First-principles data

compound  symmetry  system  method  remark  result
rhombohedral N₂TiW  No. 166  under 16 GPa pressure  PBEsol  -  change in volume -4.154 %
monoclinic ReV₂WZr₂  No. 12  -  PW91  doubtful: it includes the strain energy of another functional's geometry  energy of formation -0.2 eV per atom